Formula; Symmetry; Functional; Energy of mixing from CrRu2Sn and CrRu2Be in the Fm-3m structure [meV/atom]
Cr2Ru4BeSn; P4/mmm; PBEsol; 66.71